DFT results

compound  space group  system  method  remark  ΔEf [eV]
tetragonal PdPt6V  P4/mmm  neutral interstitial O, 32-atom cell, μi = μi(pure element)  OFR2  doubtful: it includes the strain energy of another functional's geometry  2.5
orthorhombic Al3Au2Hf2IrZr  Amm2  neutral missing Zr atom, 36-atom cell, μi = μi(pure element)  vdW-DF-C09  doubtful: it includes the strain energy of another functional's geometry  4.0